DFT results

Within r²SCAN, LaHo3S6 (P2_1/m) is found to have a formation energy per atom of -2.46 eV atom⁻¹.
Within optB86b-vdW, As3Se2 (R-3m) is found to have a formation energy per atom of -0.03 eV atom⁻¹.
Within r²SCAN, Ti6ON2 (Pnnm) is found to have a formation energy per atom of -1.62 eV atom⁻¹.
Within r2SCAN+rVV10, Sc5GeTe4 (R-3m) is found to have a formation energy per atom of -1.26 eV atom⁻¹.
NdRe2Fe10 (Immm) was studied in r²SCAN, where its formation energy per atom equals 0.07 eV atom⁻¹.
Within r²SCAN, Na2GeO3 (Cmc2_1) is found to have a formation energy per atom of -1.95 eV atom⁻¹.
Within r²SCAN, ullmannite (NiSbS) is found to have a formation energy per atom of -0.35 eV atom⁻¹.
Within r2SCAN+U+rVV10, Fe7Ti5O18 (P1) is found to have a formation energy per atom of -2.44 eV atom⁻¹.